When the hydrogen interstitial in trigonal ordered Ge0.75Si0.25O2 [P3_221] (in the growth limit that most favours this defect) is calculated with r2SCAN with HSE06 band edges, the formation energy (EF = Eg/2) is 0.46 eV.